Computed values

crystal & symmetry & functional & shear modulus (Hill average) [GPa] & Young's modulus (Hill average) [GPa] & elastic constant C11 [GPa] & elastic constant C12 [GPa] & elastic constant C13 [GPa] & elastic constant C33 [GPa] \\
\hline
Ti3CN2 & P-3m1 & PET-OMAD-S (machine-learned potential) & 175.6 & 431.1 & 489.8 & 140.4 & 164.7 & 457.2 \\